Calculated properties

When a C–Si defect pair (C_{Si}–Si_{C}) in 4H-SiC (4H polytype, charge 0, Cs symmetry, local vibrational mode: the highest of 4) is calculated with DFT-r2SCAN (remark: may lie within the host's longitudinal optical band), the isotope shift of the harmonic wavenumber (³⁰Si in place of ²⁸Si at the defect's Si) is -2.6 cm-1.
When interstitial B in alpha-quartz SiO2 (P3221) (charge +1, C1 symmetry, local vibrational mode: the 2nd highest of 3) is calculated with DFT-r2SCAN (remark: its lab check passed, but had no case like this; the structure may be metastable in r2SCAN), the isotope shift of the harmonic wavenumber (¹⁰B in place of ¹¹B at the defect's B) is 16.9 cm-1.